Computed values

compound & symmetry & system & theory & remark & result \\
\hline
(010)-oriented YHOS surface & P2$_1$/m & 9.7 Å thick film & hybrid DFT (HSE06) & - & electron affinity 1.64 eV \\
(100)-oriented ordered In$_{0.5}$Al$_{0.5}$Se surface & C2/c & 12.0 Å thick film & BLYP & - & electron affinity 4.62 eV \\
In$_3$Cu$_2$Co$_2$Sb$_3$ & P3m1 & Ga substitutional on Co (Ga$_{\mathrm{Co}}$) (next to 1 Cu, 1 In and 6 Sb), substituted fraction x = 1/6 & hybrid DFT (HSE06) & doubtful: it includes the strain energy of another functional's geometry & substitution energy 0.02 eV \\
IrPt$_7$ & Fm$\bar{3}$m & neutral Ir on the Pt site (Ir$_{\mathrm{Pt}}$) (next to 2 Ir and 10 Pt), in the platinum-rich limit, using a cell of 32 atoms & DFT (r2SCAN) & doubtful & formation energy -0.26 eV \\
Co2InAg3Cu4 & Amm2 & - & DFT (r2SCAN) & - & volume 14.2 Å³/atom \\
(10$\bar{1}$0)-oriented Ti$_3$Ir$_2$Ge$_3$ surface & P$\bar{6}$2m & 18.3 Å thick film & DFT-LDA & - & density of states within about 0.2 eV of the Fermi level 0.794 states/eV per atom \\
In$_3$Te$_4$ & P$\bar{4}$3m & Sn substitutional on In (Sn$_{\mathrm{In}}$), substituted fraction x = 1/12 & N12 & - & density of states within about 0.4 eV of the Fermi level 0.457 states/eV per atom \\
CdAs2 & I4122 & Ru substituting for Cd, 1 in 8 & AM05 & doubtful: it includes the strain energy of another functional's geometry & substitution energy 2.44 eV \\
Ba$_3$InSb$_2$O$_9$ & P$\bar{3}$m1 & neutral missing O atom (V$_{\mathrm{O}}$) (next to 1 In and 1 Sb), 45-atom supercell, elemental reference states & DFT (r2SCAN) & doubtful & formation energy 3.66 eV \\
YRh2Zn4 & P42/mnm & (100) surface, 11.0 Å film & optB88-vdW & doubtful: it includes the strain energy of another functional's geometry & surface energy 1.55 J/m2 \\
(110)-oriented HfTiCoIn surface & P4mm & 8.4 Å thick film & DFT (r2SCAN) & doubtful & density of states within about 0.2 eV of the Fermi level 0.697 states/eV per atom; spin polarisation near the Fermi level -0.45 %; largest spin moment on one atom 1.161 μB \\
(110)-oriented Fr$_3$Bi surface & Fm$\bar{3}$m & 6.6 Å thick film & DFT (PBEsol) & - & surface energy 0.11 J/m2 \\